compound, case, method, remark, initial-state Ga 1s binding-energy shift (relative to its element's mean in the defect-free film) [eV], initial-state Ga 1s binding-energy shift (relative to the same atom without the defect) [eV]
amorphous In-Ga-O with In:Ga = 1:1, "Ga atom (bonded to 4 O; 3.56 Å from the defect) at interstitial H (charge -1; as a hydroxyl; nearest metals Ga at 2.4 Å, In at 2.6 Å, Ga at 2.9 Å, Ga at 3.0 Å and Ga at 3.1 Å)", r2SCAN, "not checked against measurements; a learned potential made the glass; metals trap two of the electrons, and in HSE06 such forms are almost never as stable as charge +1; includes a lasting rearrangement of the glass; without the cell's charged background, about 0.2 eV higher per unit of positive charge; with the core hole its sign may differ", 0.01, -0.01
amorphous InGaZnO4 with a low mass density of 5.24 g cm⁻³, "Ga atom (bonded to 4 O; 3.22 Å from the defect) at an O vacancy holding two H (charge 0; as two H on metals; the missing O was bonded to 2 In and 2 Zn; nearest metals In at 1.9 Å, In at 2.2 Å, Zn at 2.3 Å, Zn at 2.3 Å and Ga at 3.4 Å)", r2SCAN, not checked against measurements; a learned potential made the glass; with the core hole its sign may differ, 0.06, 0.26
amorphous-phase Ga2O3, "Ga atom (bonded to 4 O; 2.96 Å from the defect) at an O vacancy (charge +2; the missing O was bonded to 2 Ga; nearest metals Ga at 2.4 Å, Ga at 2.7 Å, Ga at 3.0 Å, Ga at 3.3 Å and Ga at 3.5 Å)", r2SCAN, "not checked against measurements; a learned potential made the glass; without the cell's charged background, about 0.2 eV higher per unit of positive charge; with the core hole its sign may differ", 0.31, 0.32
amorphous In-Ga-Zn oxide (In:Ga:Zn = 4:2:3), "Ga atom (neighbours O at 1.82, 1.85 and 1.92 Å; H at 1.60 Å; nearest metal Zn at 2.84 Å; 1.6 Å from the defect) at an O vacancy holding one H (charge -1; as H on metal; the missing O was bonded to 1 In, 1 Ga and 2 Zn; nearest metals Ga at 1.7 Å, Zn at 2.1 Å, In at 2.5 Å, Zn at 2.9 Å and Zn at 3.5 Å)", r2SCAN, "not checked against measurements; a learned potential made the glass; it may ionize in a larger cell; metals trap two of the electrons, and in HSE06 such forms are almost never as stable as charge +1; without the cell's charged background, about 0.2 eV higher per unit of positive charge; with the core hole its sign may differ", 0.56, 0.60